the TaCl2* + H* -> TaCl* + HCl* step on the Al-terminated Al3Ta(110) slab was studied in harmonic transition-state theory on RPBE//rev-vdW-DF2 (remark: only an estimate, as no saddle converged), where its base-10 logarithm of the per-site forward rate constant in s⁻¹ at 200 °C and unit coverages equals -5.0, its base-10 logarithm of the per-site forward rate constant in s⁻¹ at 300 °C and unit coverages equals -1.6, its base-10 logarithm of the per-site forward rate constant in s⁻¹ at 400 °C and unit coverages equals 0.7 and its log10 k_b (s⁻¹ per site, unit coverages) at 300 °C equals 9.6. Within ωB97M(2)//PBE0-D3(BJ), the gas-phase reaction ZrCl2(OH)2 → ZrCl(OH)2 + Cl (remark: not checked against measurements) is found to have a bond-breaking enthalpy at 298 K of 486.9 kJ/mol. Within harmonic transition-state theory on r2SCAN+rVV10//rev-vdW-DF2, the surface reaction HN(CH3)2(ad) → N(CH3)2(ad) + H(ad) on the Si termination of tetragonal MoSi2(112) in the presence of preadsorbed Si (14.5 atoms per nm²) (slab cell with a surface area of 1.24 nm²) (remark: the same calculation in rev-vdW-DF2 missed its lab check on clean surfaces' barriers; the layer is metastable) is found to have a log10 k_b (s⁻¹ per site, unit coverages) at 300 °C of 0.9 and a log10 of the reactive sticking coefficient at 300 °C of 0.0. Within PBEsol (partly with r2SCAN force constants) + T-matrix and Boltzmann transport, C_{P} in c-BP (q = -1, defect density 1×10²⁰ cm⁻³, RTA at 300 K, without phonon-carrier scattering) (remark: the same calculation in r2SCAN missed its lab check on dopants that give free carriers; from a small supercell, whose images affect the defect strongly) is found to have a ν at 50% cumulative κ_L of 4.7 THz and a MFP at the 50% point of the phonon thermal conductivity accumulation function of 770 nm. Within r2SCAN with semicore states, an O atom (bonded to 1 In and 3 Zn at 1.95 to 2.24 Å) in amorphous In-Zn oxide (In:Zn = 1:1) (defect-free, quenched sample 2) (remark: such values missed their lab check; a learned potential made the glass) is found to have an electric quadrupole coupling constant C_Q of the O-17 nucleus of 2.73 MHz. Within a collision-limit estimate on CCSD(T)//PBE0-D3(BJ), the gas-phase reaction PH2Me → PH2 + Me (remark: not checked against measurements) is found to have an upper bound on log10(k∞/s⁻¹) at 200 °C of -14.5, an upper bound on log10(k∞/s⁻¹) at 300 °C of -8.8 and an upper bound on log10(k∞/s⁻¹) at 400 °C of -4.9. Within HSE06-D3(BJ)//r2SCAN+rVV10, Mo(CO)6 adsorbed on a full inhibitor layer of 2,2,6,6-tetramethyl-3,5-heptanedione (enol) (bound by Hthd + OH* → C11H19O2* + H2O; 1.4 per nm²), less one molecule per cell, on a-SiO2 (4.1 OH/nm²) (in-plane cell area 1.45 nm²) (remark: not checked against measurements; one patch of a glass that a learned potential made; the slab has a lower form) is found to have a ΔE_ads for the molecularly adsorbed state (negative = stable) of -0.92 eV. Within B3LYP-D4/C-PCM, the first transition structure for hydrolytic Si–Ge bond scission aided by HF in Si(GeH3)(OH)2-GeH3 (a molecular model of SiGe) in aqueous medium (3 further explicit waters, etchant at 1 mol/L, direct path with no adduct; at this point: Si-O forms, Si-Ge breaks and H transfer) is found to have a Si–Ge(leaving group) distance of 3.016 Å, an unsigned wavenumber of the imaginary mode of 94 cm⁻¹, a d(Si–O) of the forming bond of 1.723 Å and a ∠(incoming group···central atom–leaving group) of 176 °. Within r2SCAN+rVV10, the reaction O(surface) + Cl2(g) → 2 Cl(surface) + 1/2 O2(g) on initially bare amorphous InGaZnO4, after replacing 3.4 O per nm² by 2 Cl each (1.16 nm² cell) (remark: not checked against measurements; a rebuilt layer, which a real surface needn't reach; one patch of a glass that a learned potential made) is found to have a mean ΔE_rxn from zero up to this coverage of -2.00 eV. Within DFT-HSE06, Gd_{Si} in diamond cubic Si (space group Fd-3m) (remark: not converged with the cell's size; a charge may not be stable; not checked against measurements) is found to have an E_ZPL (hole capture, initial charge -1) of 0.62 eV. The reaction [C6H13S]* + Mo(CO)6 → [C6H13S]Mo(CO)5* + CO at a full inhibitor layer of hexanethiol (bound by HexSH + OH* → C6H13S* + H2O; 4.5 per nm²) on a-Al2O3 (7.2 OH/nm²) (A = 1.11 nm², P = 10 Pa) was studied in transition-state theory on r2SCAN+rVV10 (remark: not checked against measurements; from a constrained structure, not a true saddle; one patch of a glass that a learned potential made; the slab has a lower form; with estimated vibrations), where its base-10 logarithm of the per-site net rate in s⁻¹ at 150 °C, assuming no competing reactions equals -30.5, its base-10 logarithm of the per-site net rate in s⁻¹ at 250 °C, assuming no competing reactions equals -24.8 and its base-10 logarithm of the per-site net rate in s⁻¹ at 350 °C, assuming no competing reactions equals -20.8. Within LAK on r2SCAN geometries, a Ga atom (neighbours O at 1.85, 1.85 and 1.86 Å; nearest metal Zn at 3.05 Å; 1.82 Å from the defect) with the most spin in its sphere at an O vacancy (charge +1; the missing O was bonded to 1 In, 2 Ga and 1 Zn; nearest metals Ga at 1.8 Å, Zn at 2.3 Å, Ga at 2.4 Å, In at 2.5 Å and Ga at 3.6 Å) in amorphous multicomponent oxide with In, Ga and Zn cations in a mole ratio of 1:2:1 (remark: a learned potential made the glass; this form is never the stable one in HSE06) is found to have a s-channel spin population in the atom's projector augmented-wave sphere of 0.109 electrons, a p-electron spin moment of the atom within its PAW sphere of 0.107 electrons and a d-projected spin population within the atomic PAW sphere of 0.005 electrons.